Calculated properties

When a CuGaP2Se6 monolayer isostructural with monolayer CuInP2S6 (relaxed from polar initial geometry, dipole pointing upward) is calculated with PBEsol (remark: not checked against measurements; another form is lower than the polar one), the absolute VBM position (referenced to the vacuum above) is -5.344 eV and the conduction band minimum relative to the top vacuum level is -4.416 eV.
When nitrogen incorporated on the oxygen sublattice paired with germanium incorporated on the lanthanum sublattice in hexagonal lanthana (charge +3, spin 1/2, on the O site with 4 La at a mean 2.39 Å, about C1 symmetry, nucleus: La with 7 O at 2.32 to 2.85 Å and 1 N at 2.86 Å, 2.86 Å from the atom with the most spin) is calculated with PBEsol on HSE06 geometries (remark: the isotropic part lacks core polarization), the A_iso(¹³⁹La) is -11.4 MHz and the anisotropic ¹³⁹La hyperfine coupling constant b (A∥ = a + 2b) is 2.90 MHz.
When pristine fcc Cu (ideal tension perpendicular to (11-1), 0 K, in-plane lattice held, zero shear strain, minimum-size cell with no slip freedom) is calculated with PBEsol (remark: not checked against measurements), the theoretical tensile strength from the maximum of the normal stress–strain curve is 25.9 GPa.
When MoN (space group Pnma) is calculated with PBEsol on r2SCAN geometries, the formation energy from the elements is -0.60 eV atom⁻¹. Experimentally, MoN (phase not stated) has a formation enthalpy of -70 kJ/mol.
When the reaction Ge-Se + HBr → Ge-Br + H-Se of one molecule with one Ge-Se bond in GeSe2 (amorphous) (at one 2.51 Å bond picked as typical, with the attacked Ge bonded to 3 Se and 1 Ge, and the leaving Se to 3 Ge at angles of 105° and 111° to the bond) is calculated with r2SCAN+rVV10 (remark: a learned potential made the glass; the highest of 2 saddles; a higher saddle may lie on the way), the zero-point energy correction to the transition-state energy relative to the free gas and the empty glass is -0.03 eV.
When Be migration by the interstitial mechanism in Ta2AlC (space group P63/mmc) is calculated with r2SCAN, the magnetic moment of Be in the lowest-energy state is 0 μ_B, the defect relaxation volume in the ground state is 4.1 Å3, the minimum Be-Al distance in the ground state is 2.19 Å and the minimum Be-Ta distance in the ground state is 2.76 Å.
When the step Ru(acac)2(CO)2* → Ru(acac)(CO)2* + acac* on an Ru(10-15) slab carrying 5.9 preadsorbed CO per nm² (1.69 nm² cell, acac: acetylacetonate) is calculated with RPBE//rev-vdW-DF2 (remark: any barrier to entering the layer is left out; DFT didn't follow the whole path), the apparent activation barrier, referenced to the gas-phase reactant is 2.56 eV.
When the aluminum interstitial in 3C-gallium(III) phosphide (charge state +1, free-carrier scattering neglected, defect concentration 1 × 10²⁰ cm⁻³) is calculated with r2SCAN + T-matrix and Boltzmann transport (remark: this method missed its lab check on dopants that give free carriers; the defect's scattering is probably a little low; may not be converged in the phonon mesh), the lattice thermal conductivity at room temperature with defect scattering from force-constant changes only (defect mass neglected) is 32.2 W/(m K).
When a Ga atom (bonded to 4 N at 1.95 to 1.96 Å; 3.4 Å from the defect's centre; 4.2 Å into the Al0.25Ga0.75N from the interface at the Ga face (0001) of GaN) (the lower in binding energy of 2 such) at interstitial H (charge +1; 5.3 Å into the Al0.25Ga0.75N from the interface at the Ga face (0001) of GaN) in a stack of pseudomorphic Al0.25Ga0.75N/GaN(0001) is calculated with PBEsol ΔSCF on HSE06 geometries (remark: atoms' shifts narrowly missed their lab check; one small model of the interface; the alloy is an ordered stand-in), the ΔBE (Ga 2p, same atom, with defect minus without) is 0.29 eV, the initial-state component of the Ga 2p CLS vs. the same atom in the defect-free cell is 0.28 eV and the screening part of the defect-induced Ga 2p core-level shift (same atom, with vs. without the defect) is 0.01 eV.
We ran r2SCAN+rVV10 on the reaction O-H* + NbF5 → O-NbF4* + HF (first ligand exchange) on hydroxylated α-Al2O3(0001), with 15.3 bridging OH per nm² (1.37 nm² cell) (remark: this method missed its lab check on barriers; other bonds change too) and found that its E_act (adsorbed reactants → TS) is 0.68 eV.
We ran r2SCAN on a Zn atom (neighbours O at 1.92, 1.95 and 2.16 Å; H at 1.58 Å; nearest metal Ga at 2.84 Å; 1.58 Å from the defect) at an O vacancy holding one H (charge -1; as H on metal; the missing O was bonded to 2 Ga and 1 Zn; nearest metals Ga at 1.5 Å, Ga at 1.5 Å, Zn at 2.0 Å, Zn at 3.8 Å and In at 3.8 Å) in a-InGaZnO4 (remark: such values missed their lab check; a learned potential made the glass; metals trap two of the electrons, and in HSE06 such forms are almost never as stable as charge +1) and found that its ⁶⁷Zn NQCC (C_Q) is 35.0 MHz and its EFG asymmetry parameter η is 0.40.
We ran HSE06+D3(BJ)//r2SCAN+rVV10 on a single P adatom on 1L-WS2 (remark: not checked against measurements) and found that its energy of adsorption from the free atom (negative for stable adsorption) is -0.686 eV.
When titanium incorporated on the gallium sublattice paired with carbon incorporated on the oxygen sublattice in β-gallium(III) oxide (space group C2/m) (charge state 0, S = 1/2, at the Ga site coordinated by 6 O (average distance 2.00 Å) and the O site coordinated by 3 Ga (average distance 1.87 Å), approximately Cs symmetry) is calculated with HSE06 (remark: this charge is never the stable one), the sum of C atomic spin populations is 0.69 electrons, the sum of Ga atomic spin populations is 0.01 electrons, the sum of O atomic spin populations is 0.17 electrons and the sum of Ti atomic spin populations is 0.12 electrons.
We ran HSE06 on a native zinc interstitial paired with sulfur incorporated on the oxygen sublattice in wurtzite zinc(II) oxide (lowest-energy configuration for each charge state) (remark: not checked against measurements) and found that its charge-state +2 relaxation volume, Fermi level pinned to the valence band edge is 26.8 Å3, its charge-state +2 relaxation volume, Fermi level pinned to the conduction band edge is 32.0 Å3, its linear strain dependence of the formation energy under in-plane biaxial tension on (001), defect charge +2, Fermi level pinned at the valence band edge is -283 meV/%, its strain derivative of the defect formation energy for uniaxial stress along [100] (tensile strain positive), charge state +2, EF at the VBM, minimum over defect orientations is -81 meV/% and its maximum strain derivative of the defect formation energy over orientations, uniaxial tension along [100], charge state +2, Fermi level at the VBM is -78 meV/%.
We ran r2SCAN ΔSCF on r2SCAN+rVV10 geometries on a Cl atom (in CH3Cl2Si; bonded to Si; one of 2 alike) of reacted SiMeCl3 (split into CH3Cl2Si (on O) and Cl (on Hf)) on amorphous HfO2 with 6.7 OH per nm² (coverage 0.84 per nm²) (remark: its lab check passed, but had no case like this; one small patch, and a learned potential made the glass; other products may be lower) and found that its Cl 2p3/2 binding energy (referenced to the vacuum level of the adsorbate-free surface, calibrated to one measured line) is 204.86 eV.
We ran ωB97M-V//ωB97X-D3(BJ) on the gas-phase reaction SiHCl2NH2 + NH3 → SiCl2(NH2)2 + H2 and found that its Eckart tunnelling correction κ for the highest-energy TS at 100 °C is 6.6, its Eckart tunnelling correction κ for the highest-energy TS at 200 °C is 2.8, its Eckart tunnelling correction κ for the highest-energy TS at 300 °C is 1.9 and its Eckart tunnelling correction κ for the highest-energy TS at 400 °C is 1.6.